Calculated properties

With PBEsol on r2SCAN+rVV10 geometries, we obtain for a thin-film AlN(0001) capacitor (wurtzite phase, SrO-terminated SrNbO<sub>3</sub>(001) electrodes, short-circuited) (8 cation planes thick, cubic perovskite SrNbO3 strained to fit the film, abrupt single-domain model) (remark: the same calculation in HSE06 missed its lab check; the electrode is strained by up to 5.7%; an electrode reconstructed; sensitive to spin) an electron injection barrier at the electrode from which the polarization points away of 3.31 eV, a conduction-band offset from the electrode Fermi level (P toward the interface) of 0.45 eV, a hole Schottky barrier height with polarization pointing away from the interface of 0.81 eV and a Φ<sub>p</sub> (P pointing toward the interface) of 3.66 eV.

With PBEsol with a finer k-mesh on r2SCAN+rVV10 geometries, we obtain for a short-circuited RuAl(001)/Al<sub>0.67</sub>Sc<sub>0.33</sub>N(0001)/RuAl(001) capacitor with a wurtzite film and Ru-terminated electrodes (8 cation planes thick, ordered alloy with zigzag chains of the rarer cation, CsCl-type RuAl strained to fit the film, abrupt single-domain model) (remark: the same calculation in HSE06 missed its lab check; the electrode is strained by up to 5.5%) an electron injection barrier at the electrode from which the polarization points away of 1.14 eV, a conduction-band offset from the electrode Fermi level (P toward the interface) of 0.58 eV, a hole Schottky barrier height with polarization pointing away from the interface of 1.53 eV and a Φ<sub>p</sub> (P pointing toward the interface) of 2.09 eV.

With PBEsol on r2SCAN+rVV10 geometries, we obtain for an orthorhombic (Pca2_1) Hf<sub>0.5</sub>Zr<sub>0.5</sub>O<sub>2</sub>(001) ferroelectric capacitor with Re(0001) electrodes at zero bias (8 cation planes thick, ordered alloy, hcp Re strained to fit the film, abrupt single-domain model, polarization counted from cubic fluorite) (remark: the same calculation in HSE06 missed its lab check; the electrode is strained by up to 5.5%) an electron injection barrier at the electrode from which the polarization points away of 1.43 eV, a conduction-band offset from the electrode Fermi level (P toward the interface) of 1.97 eV, a hole Schottky barrier height with polarization pointing away from the interface of 2.64 eV and a Φ<sub>p</sub> (P pointing toward the interface) of 2.10 eV.

Calculations on a ferroelectric Pca2_1 Hf<sub>0.5</sub>Zr<sub>0.5</sub>O<sub>2</sub>(001) film sandwiched between Ti-terminated TiN(111) electrodes under short-circuit conditions (8 cation planes thick, ordered alloy, rock-salt TiN strained to fit the film, abrupt single-domain model, polarization counted from cubic fluorite, with 1 O added for each outermost cation at its top interface, polarized toward the top interface) with spin-polarized r2SCAN+rVV10 on geometries relaxed without spin (remark: the same calculation in HSE06 missed its lab check; a band edge is near the Fermi level in r2SCAN+rVV10, so carriers may spill into the film) yield an electron injection barrier at the electrode from which the polarization points away of 0.81 eV, a conduction-band offset from the electrode Fermi level (P toward the interface) of 0.28 eV, a hole Schottky barrier height with polarization pointing away from the interface of 3.81 eV and a Φ<sub>p</sub> (P pointing toward the interface) of 4.33 eV.

Calculations on an orthorhombic (Pca2_1) Hf<sub>0.5</sub>Zr<sub>0.5</sub>O<sub>2</sub>(001) ferroelectric capacitor with W(110) electrodes at zero bias (8 cation planes thick, ordered alloy, bcc W strained to fit the film, abrupt single-domain model, polarization counted from cubic fluorite, with 1 O added for each outermost cation at its top interface, polarized toward the top interface) with r2SCAN+rVV10 (remark: the same calculation in HSE06 missed its lab check) yield an electron injection barrier at the electrode from which the polarization points away of 1.49 eV, a conduction-band offset from the electrode Fermi level (P toward the interface) of 1.42 eV, a hole Schottky barrier height with polarization pointing away from the interface of 3.11 eV and a Φ<sub>p</sub> (P pointing toward the interface) of 3.18 eV.

With TASK on r2SCAN+rVV10 geometries, we obtain for a w-Al<sub>0.67</sub>Sc<sub>0.33</sub>N(0001) capacitor (Al(111) electrodes, shorted, V = 0) (8 cation planes thick, ordered alloy with zigzag chains of the rarer cation, fcc Al strained to fit the film, abrupt single-domain model, with 1/3 N removed and 1/3 O added for each outermost cation at its top interface, polarized away from the top interface) (remark: the same calculation in HSE06 missed its lab check) an electron injection barrier at the electrode from which the polarization points away of 1.17 eV, a conduction-band offset from the electrode Fermi level (P toward the interface) of 1.49 eV, a hole Schottky barrier height with polarization pointing away from the interface of 2.80 eV and a Φ<sub>p</sub> (P pointing toward the interface) of 2.48 eV.

With PBEsol on r2SCAN+rVV10 geometries, we obtain for WZ Al<sub>0.67</sub>Sc<sub>0.33</sub>N(0001) between B-terminated TiB<sub>2</sub>(0001) plates with no voltage across them (8 cation planes thick, ordered alloy with zigzag chains of the rarer cation, AlB2-type TiB2 strained to fit the film, abrupt single-domain model) (remark: the same calculation in HSE06 missed its lab check; the electrode is strained by up to 6.8%; an electrode reconstructed) an electron injection barrier at the electrode from which the polarization points away of 1.05 eV, a conduction-band offset from the electrode Fermi level (P toward the interface) of 2.35 eV, a hole Schottky barrier height with polarization pointing away from the interface of 1.97 eV and a Φ<sub>p</sub> (P pointing toward the interface) of 0.66 eV.

With LDA on r2SCAN+rVV10 geometries, we obtain for a w-Al<sub>0.67</sub>Sc<sub>0.33</sub>N(0001) capacitor (Pt(111) electrodes, shorted, V = 0) (8 cation planes thick, ordered alloy with zigzag chains of the rarer cation, fcc Pt strained to fit the film, abrupt single-domain model, with 1/3 N removed and 1/3 O added for each outermost cation at its top interface, polarized toward the top interface) (remark: the same calculation in HSE06 missed its lab check) an electron injection barrier at the electrode from which the polarization points away of 1.45 eV, a conduction-band offset from the electrode Fermi level (P toward the interface) of 1.14 eV, a hole Schottky barrier height with polarization pointing away from the interface of 1.23 eV and a Φ<sub>p</sub> (P pointing toward the interface) of 1.54 eV.

With TASK on r2SCAN+rVV10 geometries, we obtain for an orthorhombic (Pca2_1) Hf<sub>0.5</sub>Zr<sub>0.5</sub>O<sub>2</sub>(001) ferroelectric capacitor with Mo(110) electrodes at zero bias (8 cation planes thick, ordered alloy, bcc Mo strained to fit the film, abrupt single-domain model, polarization counted from cubic fluorite, with 1/2 F added for each outermost cation at its top interface, polarized toward the top interface) (remark: the same calculation in HSE06 missed its lab check) an electron injection barrier at the electrode from which the polarization points away of 1.98 eV, a conduction-band offset from the electrode Fermi level (P toward the interface) of 2.09 eV, a hole Schottky barrier height with polarization pointing away from the interface of 3.35 eV and a Φ<sub>p</sub> (P pointing toward the interface) of 3.23 eV.

Calculations on a shorted capacitor of monoclinic (P21/c) Hf0.5Zr0.5O2 (001) between Si-ended CoSi2(001) electrodes (8 cation planes thick, ordered alloy, clamped to the polar phase's lattice, twofold axis a along the polar phase's long axis, fluorite-type CoSi2 strained to fit the film, abrupt single-domain model) with PBEsol with a finer k-mesh on r2SCAN+rVV10 geometries (remark: the same calculation in HSE06 missed its lab check; the electrode is strained by up to 5.1%) yield a (φ<sub>n</sub>,top + φ<sub>n</sub>,bottom)/2 of 0.57 eV and an average p-type Schottky barrier height of the two interfaces of 3.23 eV.

With RPBE on r2SCAN+rVV10 geometries, we obtain for a short-circuited TiN(111)/Al<sub>0.67</sub>Sc<sub>0.33</sub>N(0001)/TiN(111) capacitor with a wurtzite film and Ti-terminated electrodes (8 cation planes thick, ordered alloy with zigzag chains of the rarer cation, rock-salt TiN strained to fit the film, abrupt single-domain model, with 1 N added for each outermost cation at its top interface, polarized away from the top interface) (remark: the same calculation in HSE06 missed its lab check; the electrode is strained by up to 5.6%; an electrode reconstructed) an electron injection barrier at the electrode from which the polarization points away of 1.91 eV, a conduction-band offset from the electrode Fermi level (P toward the interface) of 1.46 eV, a hole Schottky barrier height with polarization pointing away from the interface of 0.99 eV and a Φ<sub>p</sub> (P pointing toward the interface) of 1.44 eV.

Calculations on a metal-ferroelectric-metal stack of (001)-oriented P4mm PbTiO<sub>3</sub> and Pd(001) electrodes at zero bias (16 cation planes thick, ending in TiO2 below and PbO above, fcc Pd strained to fit the film, abrupt single-domain model, polarized toward the top interface) with spin-polarized r2SCAN+rVV10 on geometries relaxed without spin (remark: the same calculation in HSE06 missed its lab check) yield an electron injection barrier at the electrode from which the polarization points away of 1.20 eV, a conduction-band offset from the electrode Fermi level (P toward the interface) of 0.65 eV, a hole Schottky barrier height with polarization pointing away from the interface of 0.82 eV and a Φ<sub>p</sub> (P pointing toward the interface) of 1.37 eV.

Calculations on a P4mm PbTiO<sub>3</sub>(001) ferroelectric capacitor with SrO-terminated SrRuO<sub>3</sub>(001) top and bottom electrodes in short circuit (17 cation planes thick, ending in TiO2, cubic perovskite SrRuO3 strained to fit the film, abrupt single-domain model, with Zr in place of all the outermost cations at its top interface, polarized away from the top interface) with HSE06 band edges on the r2SCAN+rVV10 line-up (remark: this method missed its lab check; sensitive to spin; carriers spilled into the film in r2SCAN+rVV10, so barriers and fields reflect a pinned band edge, not the interface) yield an electron injection barrier at the electrode from which the polarization points away of 1.46 eV, a conduction-band offset from the electrode Fermi level (P toward the interface) of 0.11 eV, a hole Schottky barrier height with polarization pointing away from the interface of 1.41 eV and a Φ<sub>p</sub> (P pointing toward the interface) of 2.77 eV.

With LDA on r2SCAN+rVV10 geometries, we obtain for a metal-ferroelectric-metal stack of (001)-oriented P4mm PbTiO<sub>3</sub> and Pt(001) electrodes at zero bias (17 cation planes thick, ending in PbO, fcc Pt strained to fit the film, abrupt single-domain model, with La in place of all the outermost cations at its top interface, polarized away from the top interface) (remark: the same calculation in HSE06 missed its lab check; a band edge is near the Fermi level in r2SCAN+rVV10, so carriers may spill into the film) an electron injection barrier at the electrode from which the polarization points away of 1.45 eV, a conduction-band offset from the electrode Fermi level (P toward the interface) of 0.69 eV, a hole Schottky barrier height with polarization pointing away from the interface of 0.16 eV and a Φ<sub>p</sub> (P pointing toward the interface) of 0.92 eV.

Calculations on a shorted capacitor of monoclinic (P21/c) ZrO2 (001) between Ru(0001) electrodes (8 cation planes thick, clamped to the polar phase's lattice, twofold axis a along the polar phase's long axis, hcp Ru strained to fit the film, abrupt single-domain model) with HSE06 band edges on the r2SCAN+rVV10 line-up (remark: this method missed its lab check; the electrode is strained by up to 5.5%) yield a (φ<sub>n</sub>,top + φ<sub>n</sub>,bottom)/2 of 1.52 eV and an average p-type Schottky barrier height of the two interfaces of 3.76 eV.

With LDA on r2SCAN+rVV10 geometries, we obtain for a w-GaN(0001) capacitor (Pd(111) electrodes, shorted, V = 0) (8 cation planes thick, fcc Pd strained to fit the film, abrupt single-domain model) (remark: the same calculation in HSE06 missed its lab check; in GaN, electron barriers came out too high and hole barriers too low) an electron injection barrier at the electrode from which the polarization points away of 1.31 eV, a conduction-band offset from the electrode Fermi level (P toward the interface) of 1.09 eV, a hole Schottky barrier height with polarization pointing away from the interface of 0.66 eV and a Φ<sub>p</sub> (P pointing toward the interface) of 0.89 eV.